Calculated properties

| Formula | Space group | System | Theory | Remark | Result |
|---|---|---|---|---|---|
| Y2O3 | Pbcn | (010) surface, 11.6 Å film | rSCAN | - | E_vac − E_VBM 5.67 eV |
| LaAl2Ge2 | P-3m1 | (11-20) slab, 6.5 Å slab | vdW-DF-C09 | - | surface energy per unit area 1.14 J m-2 |
| eta2-AlCu | - | (1 0 0) slab, 10.8 Å slab | DFT (PBEsol) | - | work function 4.12 eV |
| In4Ga2Al3Sb3As6 | Cm | - | DFT (PBEsol) | - | ΔHf -0.18 eV atom⁻¹ |
| 1T-PtSSe | - | two-dimensional crystal, thickness of 2 layers | DFT (r2SCAN) | doubtful | EA 5.47 eV |
| PdNiGaAl | P4mm | (1 1 0) slab, 4.2 Å slab | DFT (PBE) | - | DOS near EF (about ±0.2 eV) 0.585 states/eV per atom |
| InGa5Te6 | Cm | - | r2SCAN+D3(BJ) | - | calculated electronic band gap 0.61 eV |
| InGaSeTe | R3m | substitutional Bi impurity at the Te site, sublattice concentration 1/7 | MACE-MPA-0 (machine-learned potential) | doubtful: it includes the strain energy of another functional's geometry | substitutional energy 1.36 eV |
| InTe (indium(II) telluride) | R3m | two-dimensional crystal, thickness of 3 layers | DFT (r2SCAN) | - | electron effective mass m* 0.32 m_e |
| KSbS2 | C2/c | (0 0 1) slab, 5.9 Å slab | PBE+D3(BJ) | doubtful: it includes the strain energy of another functional's geometry | surface energy per unit area 0.28 J m-2 |
| TiSi (titanium monosilicide) | Cmmm | - | DFT (r2SCAN) | - | DOS near EF (about ±0.4 eV) 0.550 states/eV per atom |
| NaFeF3 | Cmcm | neutral H interstitial, 30-atom cell | DFT (PBE) | - | maximum change in position of a host atom 0.510 angstrom |